Simulation summary

With HSE06, we obtain for the point defect Zn_In in chalcopyrite silver indium sulfide in I-42d, no. 122 (1 out of 8) a theoretical widest gap near the Fermi level of 1.529 eV and a theoretical gap between filled and empty levels of 0.000 eV. Experiment gives undoped AgInS2 (chalcopyrite, I-42d) a band gap of 1.87 eV (direct).
Calculations on the point defect Ga_Au in Au2Sr3 in R-3, no. 148 (1 out of 12) with PET-MAD-S 1.6 (machine-learned potential) yield a substitution energy of 0.9 eV.